First-principles data

Compound, Symmetry, Functional, Remark, Energy difference ΔE with respect to the wurtzite phase [meV/atom]
rock-salt GaN, "Fm-3m, No. 225", PBEsol+D3(BJ), doubtful: it includes the strain energy of another functional's geometry, 381.6